First-principles data

Ta2Si (space group I4/mcm), free-standing 0.49 nm diameter [001] nanowire, 6 atoms per repeat, as Ta4Si2
functional: PBEsol + non-self-consistent spin-orbit coupling on rescaled r²SCAN geometries
remark: run without spin, though it may be magnetic
density of states at the Fermi level: 0.912 states/(eV atom)

Al2Cu (space group I4/mcm), randomly placed Ga atoms on Al sites, 6.2 per 100 lattice sites, or 9% of the Al sites
functional: LDA on PBEsol geometries
density of states at the Fermi level: 0.33 states/(eV atom)